Simulation summary

We ran RPBE//r²SCAN+rVV10 on the reaction Si3H8(g) + H* → SiH3* + Si2H6(g) (exchange with a surface group; the molecule's Si atom gives one of its own H atoms to the leaving group, and takes the surface's) at a surface Si atom on Si(001)-(2×1):H at an in-plane strain of −3.0% (2.22 nm² supercell) (remark: not checked against measurements) and found that its E_ads before reaction (negative = bound) is 0.48 eV, its ΔE_rxn from the separated reactants to the separated products is -0.05 eV, its reaction energy from separated reactants to adsorbed products, before desorption is 0.21 eV and its ΔE_des of the gaseous product is -0.26 eV.